Calculated properties

When an O atom (neighbours Ga at 1.85 Å (which has 4 O), Zn at 1.89 Å (4 O), In at 2.16 Å (4 O); 2.81 Å from the defect) at an O vacancy (charge +1; the missing O was bonded to 2 In and 2 Zn; nearest metals In at 2.0 Å, Zn at 2.1 Å, Zn at 2.3 Å, In at 2.8 Å and Zn at 3.2 Å) in amorphous In-Ga-Zn oxide (In:Ga:Zn = 1:3:2) is calculated with LAK on r2SCAN geometries (remark: not checked against measurements; a learned potential made the glass; this form is never the stable one in HSE06), the ¹⁷O isotropic hfcc is -109 MHz, the smallest-magnitude principal component of the oxygen-17 hyperfine interaction is -99.0 MHz, the intermediate-magnitude ¹⁷O A-tensor principal component is -99.0 MHz and the largest-magnitude principal value of the ¹⁷O hyperfine tensor is -130 MHz.
We ran DFT-r2SCAN on an O atom (neighbours Zn at 1.91 Å (which has 3 O), Zn at 1.97 Å (4 O), Zn at 2.17 Å (4 O), In at 2.18 Å (5 O); 1.92 Å from the defect) at an O vacancy holding one H (charge 0; as H on metal; the missing O was bonded to 1 In and 2 Zn; nearest metals Zn at 1.8 Å, In at 2.2 Å, Zn at 2.5 Å, Zn at 2.8 Å and Zn at 3.0 Å) in amorphous In-Ga-Zn-O (In:Ga:Zn = 1:3:6) (remark: not checked against measurements; a learned potential made the glass; it may ionize in a larger cell; this form is never the stable one in HSE06) and found that its ¹⁷O isotropic hfcc is -79.0 MHz, its smallest-magnitude principal component of the oxygen-17 hyperfine interaction is -64.0 MHz, its intermediate-magnitude ¹⁷O A-tensor principal component is -64.0 MHz and its largest-magnitude principal value of the ¹⁷O hyperfine tensor is -109 MHz.
We ran DFT-r2SCAN on an O atom (neighbours Ga at 1.85 Å (which has 4 O), Zn at 1.95 Å (4 O), Zn at 2.09 Å (4 O); H at 1.96 Å; 1.96 Å from the defect) at interstitial H (charge 0; as H on metal; nearest metals Zn at 1.7 Å, Ga at 2.4 Å, In at 2.7 Å, Zn at 2.8 Å and Ga at 2.9 Å) in InGaZnO4 (amorphous) (remark: a learned potential made the glass; the structure isn't a minimum in HSE06; this form is never the stable one in HSE06) and found that its ¹⁷O isotropic hfcc is -66.0 MHz, its smallest-magnitude principal component of the oxygen-17 hyperfine interaction is -42.0 MHz, its intermediate-magnitude ¹⁷O A-tensor principal component is -43.0 MHz and its largest-magnitude principal value of the ¹⁷O hyperfine tensor is -113 MHz.
We ran LAK on r2SCAN geometries on an O atom (neighbours Zn at 1.95 Å (which has 5 O), Zn at 1.98 Å (4 O), In at 2.13 Å (4 O), Zn at 2.13 Å (4 O); 3.34 Å from the defect) at an O vacancy (charge +1; the missing O was bonded to 2 In and 2 Zn; nearest metals Zn at 1.9 Å, In at 2.0 Å, In at 2.5 Å, Zn at 3.0 Å and Ga at 3.4 Å) in amorphous In-Ga-Zn-O (In:Ga:Zn = 1:1:2) (remark: not checked against measurements; a learned potential made the glass; this form is never the stable one in HSE06) and found that its ¹⁷O isotropic hfcc is -49.4 MHz, its smallest-magnitude principal component of the oxygen-17 hyperfine interaction is -37.1 MHz, its intermediate-magnitude ¹⁷O A-tensor principal component is -37.3 MHz and its largest-magnitude principal value of the ¹⁷O hyperfine tensor is -73.8 MHz.
When an O atom (neighbours Ga at 1.85 Å (which has 4 O), Ga at 1.87 Å (4 O), Ga at 1.88 Å (3 O); 3.3 Å from the defect) at an O vacancy holding one H (charge 0; as H on metal; the missing O was bonded to 3 Ga; nearest metals Ga at 1.7 Å, Ga at 1.7 Å, Ga at 2.0 Å, Ga at 3.3 Å and Zn at 3.4 Å) in non-crystalline Ga-Zn oxide of metal composition Ga:Zn = 2:1 is calculated with LAK on r2SCAN geometries (remark: not checked against measurements; a learned potential made the glass; this form is never the stable one in HSE06), the ¹⁷O isotropic hfcc is -50.3 MHz, the smallest-magnitude principal component of the oxygen-17 hyperfine interaction is -44.6 MHz, the intermediate-magnitude ¹⁷O A-tensor principal component is -44.8 MHz and the largest-magnitude principal value of the ¹⁷O hyperfine tensor is -61.5 MHz.
We ran DFT-r2SCAN on an O atom (neighbours Zn at 1.93 Å (which has 4 O), Ga at 1.99 Å (5 O), In at 2.15 Å (5 O), In at 2.21 Å (4 O); 3.57 Å from the defect) at an O vacancy holding one H (charge 0; as H on metal; the missing O was bonded to 1 In and 2 Ga; nearest metals Ga at 1.9 Å, In at 2.6 Å, Ga at 2.7 Å, In at 3.0 Å and In at 3.6 Å) in amorphous In-Ga-Zn oxide (In:Ga:Zn = 1:2:1) (remark: not checked against measurements; a learned potential made the glass; this form is never the stable one in HSE06) and found that its ¹⁷O isotropic hfcc is -55.7 MHz, its smallest-magnitude principal component of the oxygen-17 hyperfine interaction is -45.2 MHz, its intermediate-magnitude ¹⁷O A-tensor principal component is -45.3 MHz and its largest-magnitude principal value of the ¹⁷O hyperfine tensor is -76.5 MHz.
We ran LAK on r2SCAN geometries on an O atom (neighbours Zn at 1.89 Å (which has 3 O), Zn at 2.00 Å (4 O), Zn at 2.05 Å (5 O), Zn at 2.08 Å (5 O); 2.73 Å from the defect) at an O vacancy (charge +1; the missing O was bonded to 1 Ga and 3 Zn; nearest metals Zn at 1.6 Å, Zn at 1.9 Å, Zn at 2.2 Å, Ga at 3.2 Å and Zn at 3.2 Å) in non-crystalline Ga-Zn oxide of metal composition Ga:Zn = 1:2 (remark: not checked against measurements; a learned potential made the glass; this form is never the stable one in HSE06) and found that its ¹⁷O isotropic hfcc is -59.8 MHz, its smallest-magnitude principal component of the oxygen-17 hyperfine interaction is -47.4 MHz, its intermediate-magnitude ¹⁷O A-tensor principal component is -47.5 MHz and its largest-magnitude principal value of the ¹⁷O hyperfine tensor is -84.7 MHz.
We ran HSE06 on r2SCAN geometries on an O atom (neighbours Ga at 1.90 Å (which has 5 O), Ga at 1.91 Å (4 O), Ga at 1.92 Å (4 O); 2.31 Å from the defect) at interstitial H (charge 0; as H on metal; nearest metals Ga at 2.0 Å, Ga at 2.4 Å, Ga at 2.9 Å, Ga at 3.0 Å and Ga at 3.0 Å) in amorphous Ga-Zn oxide (Ga:Zn = 5:1) (remark: a learned potential made the glass; this form is never the stable one in HSE06) and found that its ¹⁷O isotropic hfcc is -63.1 MHz, its smallest-magnitude principal component of the oxygen-17 hyperfine interaction is -49.3 MHz, its intermediate-magnitude ¹⁷O A-tensor principal component is -49.8 MHz and its largest-magnitude principal value of the ¹⁷O hyperfine tensor is -90.1 MHz.
When an O atom (neighbours Zn at 1.95 Å (which has 4 O), In at 2.10 Å (6 O), In at 2.14 Å (6 O); H at 2.27 Å; 2.27 Å from the defect) at interstitial H (charge 0; as H on metal; nearest metals Zn at 1.8 Å, Zn at 1.9 Å, Zn at 2.4 Å, In at 2.6 Å and In at 2.9 Å) in amorphous In-Zn oxide (In:Zn = 2:1) is calculated with DFT-r2SCAN (remark: a learned potential made the glass; the structure isn't a minimum in HSE06; this form is never the stable one in HSE06), the ¹⁷O isotropic hfcc is -39.0 MHz, the smallest-magnitude principal component of the oxygen-17 hyperfine interaction is -9.0 MHz, the intermediate-magnitude ¹⁷O A-tensor principal component is -9.0 MHz and the largest-magnitude principal value of the ¹⁷O hyperfine tensor is -98.0 MHz.
We ran DFT-r2SCAN on an O atom (neighbours Ga at 1.84 Å (which has 3 O), Zn at 2.00 Å (4 O), Zn at 2.03 Å (4 O), Zn at 2.20 Å (4 O); 2.6 Å from the defect) at an O vacancy (charge +1; the missing O was bonded to 1 In, 1 Ga and 2 Zn; nearest metals Ga at 1.7 Å, Zn at 2.3 Å, In at 2.4 Å, Zn at 2.5 Å and Zn at 3.3 Å) in amorphous In-Ga-Zn oxide (In:Ga:Zn = 4:1:1) (remark: not checked against measurements; a learned potential made the glass; it may ionize in a larger cell; this form is never the stable one in HSE06) and found that its ¹⁷O isotropic hfcc is -50.0 MHz, its smallest-magnitude principal component of the oxygen-17 hyperfine interaction is -40.6 MHz, its intermediate-magnitude ¹⁷O A-tensor principal component is -40.7 MHz and its largest-magnitude principal value of the ¹⁷O hyperfine tensor is -68.6 MHz.
We ran DFT-r2SCAN on an O atom (neighbours Zn at 2.06 Å (which has 4 O), In at 2.11 Å (5 O), In at 2.25 Å (6 O), In at 2.33 Å (6 O), Zn at 2.50 Å (5 O); H at 2.30 Å; 2.3 Å from the defect) at interstitial H (charge 0; as H on metal; nearest metals Zn at 1.7 Å, Zn at 1.8 Å, Zn at 2.8 Å, Zn at 2.9 Å and In at 2.9 Å) in non-crystalline In-Zn oxide of metal composition In:Zn = 1:3 (remark: a learned potential made the glass; the structure isn't a minimum in HSE06; this form is never the stable one in HSE06) and found that its ¹⁷O isotropic hfcc is -39.7 MHz, its smallest-magnitude principal component of the oxygen-17 hyperfine interaction is -22.6 MHz, its intermediate-magnitude ¹⁷O A-tensor principal component is -22.6 MHz and its largest-magnitude principal value of the ¹⁷O hyperfine tensor is -73.9 MHz.
We ran LAK on r2SCAN geometries on an O atom (neighbours Ga at 1.84 Å (which has 4 O), Ga at 1.87 Å (4 O), In at 2.16 Å (5 O); 2.34 Å from the defect) at interstitial H (charge 0; as H on metal; nearest metals Ga at 1.9 Å, Ga at 2.5 Å, In at 2.7 Å, Ga at 2.7 Å and In at 2.7 Å) in non-crystalline In-Ga oxide of metal composition In:Ga = 1:1 (remark: a learned potential made the glass; this form is never the stable one in HSE06) and found that its ¹⁷O isotropic hfcc is -32.6 MHz, its smallest-magnitude principal component of the oxygen-17 hyperfine interaction is -21.7 MHz, its intermediate-magnitude ¹⁷O A-tensor principal component is -21.8 MHz and its largest-magnitude principal value of the ¹⁷O hyperfine tensor is -54.3 MHz.